Computed values

Ba2SnTe2Se2 in P21/m, (010) surface, ending in Se over Ba2SnTe2, from the bulk band edges by r2SCAN+rVV10 -> IP 5.3 eV
(0001)-oriented KZnSb surface in P6_3/mmc, #194, terminated by half a layer of K, with ZnSb beneath, from the bulk band edges by r2SCAN+rVV10 (remark: The ionisation energy lies outside the usual range, so it may be wrong) -> IP 1.5 eV
(100)-oriented Ba3SrCa2Te6 surface in C2/m, #12, Te-terminated, with BaCaTe beneath, from the bulk band edges by HSE -> IP 4.9 eV
Ba2GdCl7 in P21/c, (010) surface, ending in Ba over Cl and Cl, from the bulk band edges by r2SCAN+rVV10 -> IP 6.6 eV
(110)-oriented Zn4Te3Se surface in P-43m, #215, Zn2Te2-terminated, with Zn2TeSe beneath, from the bulk band edges by r2SCAN+rVV10 -> IP 5.5 eV
(001)-oriented KGaCr2O8 surface in C2/m, #12, terminated by half a layer of K, with O beneath, from the bulk band edges by HSE -> IP 6.6 eV
(001)-oriented AgSc(SO4)2 surface in C2/m, #12, terminated by half a layer of Ag, with O beneath, from the bulk band edges by r²SCAN -> IP 6.2 eV
(010)-oriented CsUO2(SeO3)Cl surface in P2_1/c, #14, Cl-terminated, with O, O, USe, 2 O and O beneath, from the bulk band edges by r²SCAN -> IP 8.8 eV
(111)-oriented cubic beryllium nitride surface, terminated by 3 Be, with 3 Be and 6 Be beneath, from the bulk band edges by HSE -> IP 5.2 eV
C12H24MgO2 in P-1, (001) surface, ending in H over H2C, from the bulk band edges by r2SCAN+rVV10 -> IP 4.0 eV
MgO2 in Pa-3, (110) surface, ending in O over Mg2O2, from the bulk band edges by HSE -> IP 7.4 eV
(010)-oriented CdZnS2 surface in Pmc2_1, #26, S-terminated, with Zn beneath, from the bulk band edges by r²SCAN -> IP 6.4 eV
(10-11)-oriented CaMn2As2 surface in P-3m1, #164, Mn-terminated, with As beneath, from the bulk band edges by r²SCAN -> IP 3.4 eV
In3GaSb4 in I-42m, (101) surface, ending in half a plane of Sb over In, from the bulk band edges by r2SCAN+rVV10 -> IP 4.6 eV
(111)-oriented UH12C8O6 surface in P-1, #2, terminated by O (out of CO), with H, C, O, H, HCO, C (out of CO) and H beneath, from the bulk band edges by HSE -> IP 9.6 eV
(110)-oriented CdZnO2 surface in Pna2_1, #33, ZnO-terminated, with ZnO beneath, from the bulk band edges by r²SCAN -> IP 6.4 eV
cesium tetrabromozincate (Cs2ZnBr4) in Pnma, #62, (001) slab, Cs-terminated, with 2 Br beneath, from the bulk band edges by r2SCAN+rVV10 -> IP 6.2 eV
(010)-oriented SrSbF5 surface in Pbcm, #57, terminated by 2 F, with Sb beneath, from the bulk band edges by r²SCAN -> IP 7.4 eV
(010)-oriented La5Mo2O12 surface in P1, #1, terminated by O (out of 4 O), with LaMo2O4 beneath, from the bulk band edges by HSE -> IP 5.3 eV
2H-MoTe2 in P63/mmc, (0001) surface, ending in Te over Mo, from the bulk band edges by HSE -> IP 5.1 eV [observed: ionisation energy = 4.9 eV ((0001) face, photoemission)]
(10-10)-oriented La3BeInS7 surface in P6_3, #173, terminated by half a layer of In, with S beneath, from the bulk band edges by HSE -> IP 5.7 eV
(100)-oriented C8H10K2N2Zn surface in C2/c, #15, terminated by half a layer of K, with H beneath, from the bulk band edges by HSE -> IP 6.3 eV
(01-15)-oriented BaNi2(PO4)2 surface in R-3, #148, O-terminated, with O beneath, from the bulk band edges by HSE -> IP 8.5 eV
(1-11)-oriented SrCo2(PO4)2 surface in P-1, #2, O-terminated, with Co beneath, from the bulk band edges by r2SCAN+U -> IP 6.4 eV
(010)-oriented BaSrMgAsP surface in Cmc2_1, #36, Ba-terminated, with P beneath, from the bulk band edges by r2SCAN+rVV10 -> IP 2.7 eV
(001)-oriented Ba3Bi2Se6 surface in C2/m, #12, Se-terminated, with Ba beneath, from the bulk band edges by HSE -> IP 5.2 eV
K3NpO4(OH)2·2H2O in P21/c, (100) surface, ending in H over O and K, from the bulk band edges by r²SCAN -> IP 4.4 eV
(10-10)-oriented YAg3Te3 surface in R-3, #148, terminated by half a layer of YAg3Te3, with YAg3Te3 beneath, from the bulk band edges by HSE -> IP 5.1 eV
(001)-oriented Ag2InAlTe4 surface in I-4, #82, terminated by half a layer of AgIn, with 2 Te beneath, from the bulk band edges by r2SCAN+rVV10 -> IP 5.6 eV
thortveitite-type Sc2Ge2O7 in C2/m, (111) surface, ending in O over O and Sc, from the bulk band edges by HSE -> IP 8.2 eV
chromium dibromide (CrBr2) in C2/m, #12, (100) slab, Br-terminated, with Cr beneath, from the bulk band edges by HSE -> IP 6.8 eV
Sc2O2(SeO3) in P2_1/c, #14, (21-1) slab, terminated by OSe (out of Sc2OSe), with O, half a layer of O, half a layer of O, O, 2 O, O, 2 Sc (out of Sc2OSe) and Sc2OSe beneath, from the bulk band edges by HSE -> IP 7.6 eV